monoclinic Cu$_2$HgSnS$_3$Se in Cm, #8 | DFT (LDA) (remark: doubtful: it includes the strain energy of another functional's geometry) | formation energy from the elements: -0.37 eV/atom